First-principles data

We ran DFT-r2SCAN on AcNb$_{2}$O$_{6}$ in P4/mmm and found that its lowest principal plasma energy is 2.34 eV, its intermediate principal plasma energy normalized to the largest is 1, its fraction of incident solar radiation absorbed by a flat surface is 68 %, its luminous transmittance in daylight (10 nm film) is 96 %, its −ε′/ε″ (633 nm) is 0.00 and its reflectivity at 633 nm is 5 %.
When Li$_{2}$MgGe$_{3}$ in Cmcm (wavelength: 633, thickness: 10) is calculated with DFT-r2SCAN, the lowest principal plasma energy is 3.62 eV, the intermediate principal plasma energy normalized to the largest is 0.95, the reflectivity at 633 nm is 30 %, the −ε′/ε″ (633 nm) is 0.00, the lightness in CIE L*a*b* colour space is 65 and the CIE a* is -3.